DFT results

Compound & Case & Theory & Center-to-ligand d_min(As–I) [Å] & Longest center-to-ligand As–I distance [Å] & I-As-I bond angle (min.) [°] & Largest I–As–I bond angle [°] \\
\hline
gaseous AsI3⁻ & doublet, anion of: arsenic triiodide & ωB97X-D3(BJ) & 2.533 & 2.761 & 96 & 150 \\